According to r²SCAN, IrLi₆KO₆ (#166) has an electronic DOS in a window of about ±0.4 eV centered on the Fermi energy of 0.237 states/eV per atom, a spin polarisation of the electronic states near the Fermi level of -96.58 % and a largest local magnetic moment (spin contribution) of 1.030 Bohr magnetons. At the r²SCAN+rVV10 level, neutral V_Al (next to 1 P and 3 Sb) in Al₃InP₃Sb (#160) (supercell of 32 atoms) shows a calculated energy gap between occupied and unoccupied states of 0.000 eV.